DFT-r2SCAN gives ReMn₃Al₅Si₃ (P4mm) (remark: the magnetic order is undecided) a net magnetization of 0.19 μ_B/atom.